Computed values

Within DFT (PBEsol), a two-dimensional crystal of S2TaTe2Ti (in-plane ε_xx = ε_yy = -2%) is found to have an average DOS within approximately ±0.2 eV of the Fermi level of 0.598 states/eV per atom, an E_strained − E_unstrained of 7.711 meV per atom and a mean in-plane 2D stress (positive = tensile) of -1.787 N/m.
CuIrNi (space group P3m1, #156) was studied in r2SCAN meta-GGA, where its average DOS within approximately ±0.2 eV of the Fermi level equals 0.784 states/eV per atom, its mean magnitude of the group velocity on the Fermi surface equals 3.863 10⁵ m/s, its spin polarisation in the vicinity of the Fermi level equals -9.58 % and its largest single-site spin moment (m_max) equals 0.708 Bohr magnetons.
Pt3PdGeSi3 (space group Pm) was studied in revPBE, where its average DOS within approximately ±0.2 eV of the Fermi level equals 0.255 states/eV per atom.
AgAu4In (space group P-6m2, #187) was studied in DFT (PBE), where its average DOS within approximately ±0.2 eV of the Fermi level equals 0.297 states/eV per atom.
C2VW (space group Pmm2, #25) (biaxial ε_∥ = +2%, (001) plane) was studied in DFT (PBEsol), where its average DOS within approximately ±0.2 eV of the Fermi level equals 0.740 states/eV per atom, its mean magnitude of the group velocity on the Fermi surface equals 3.034 10⁵ m/s, its E_strained − E_unstrained equals 16.52 meV per atom and its average of the two in-plane principal stresses (tension taken as positive) equals 13.78 GPa.
SeTa3Te2 (space group P-6m2, #187) was studied in DFT (PBE), where its average DOS within approximately ±0.2 eV of the Fermi level equals 0.777 states/eV per atom.
Within DFT (PBE), ordered PtNiGe0.5Si1.5 (space group Pm, #6) is found to have an average DOS within approximately ±0.2 eV of the Fermi level of 0.264 states/eV per atom.
BW2 (space group I4/mcm, #140) (biaxial ε_∥ = -3%, (001) plane) was studied in SCAN, where its average DOS within approximately ±0.2 eV of the Fermi level equals 0.496 states/eV per atom.